First-principles data

- C14 CrBe2: Slack's formula on PBE's elastic constants lattice thermal conductivity at 300 K from the Slack model 129 W/m·K
- BaTaO2F3 in P4/nmm: Slack's formula on r2SCAN's elastic constants lattice thermal conductivity at 300 K from the Slack model 8.3 W/m·K
- YCuTe2 in P3m1: Slack's formula on r2SCAN's elastic constants lattice thermal conductivity at 300 K from the Slack model 5.1 W/m·K
- RbLu2TaO6 in P21: Slack's formula on PBEsol's elastic constants lattice thermal conductivity at 300 K from the Slack model 6.0 W/m·K
- RbTlNi3S4 in Fmm2: Slack's formula on r2SCAN+rVV10's elastic constants lattice thermal conductivity at 300 K from the Slack model 0.7 W/m·K
- ordered Cs0.5K0.5SrCl3 in Immm: Slack's formula on r2SCAN+rVV10's elastic constants lattice thermal conductivity at 300 K from the Slack model 0.4 W/m·K
- NaMn2AlO6 in C2/m: Slack's formula on r2SCAN+rVV10's elastic constants lattice thermal conductivity at 300 K from the Slack model 3.4 W/m·K
- Tl2CdSnSe4 in I-42m: Slack's formula on r2SCAN+rVV10's elastic constants lattice thermal conductivity at 300 K from the Slack model 1.3 W/m·K
- Ba2Cu2ThS5 in C2/m: Slack's formula on r2SCAN's elastic constants lattice thermal conductivity at 300 K from the Slack model 4.0 W/m·K
- kesterite-type Cu2ZnGeSe4: Slack's formula on r2SCAN's elastic constants lattice thermal conductivity at 300 K from the Slack model 3.5 W/m·K; vs measured: Cu2ZnGeSe4 (phase not stated): thermal conductivity 3.21 W/(m K) (300 K)
- KBaGaTe5 in I4/mcm: Slack's formula on r2SCAN+rVV10's elastic constants lattice thermal conductivity at 300 K from the Slack model 1.3 W/m·K
- AgBiSnSe3 in C2/m: Slack's formula on r2SCAN+rVV10's elastic constants lattice thermal conductivity at 300 K from the Slack model 0.8 W/m·K
- scheelite-type BaWO4: Slack's formula on PBE's elastic constants lattice thermal conductivity at 300 K from the Slack model 1.5 W/m·K; vs measured: thermal conductivity 3 W/(m K) (single crystal, 298 K)
- monoclinic Y2O3 in C2/m: Slack's formula on r2SCAN's elastic constants lattice thermal conductivity at 300 K from the Slack model 6.7 W/m·K; vs measured: Y2O3 (Ia-3): thermal conductivity 13.5 W/(m K) (approximate value)
- elpasolite Rb2NaAlF6 in Fm-3m: Slack's formula on r2SCAN's elastic constants lattice thermal conductivity at 300 K from the Slack model 4.4 W/m·K